DFT results

## AlCr<sub>2</sub>Fe<sub>4</sub>Ga (#115)
MACE-MPA-0 (machine-learned potential) results
energy relative to the composition-weighted average of CrFe<sub>2</sub>Al and CrFe<sub>2</sub>Ga in their F-43m forms: 3.555 meV/atom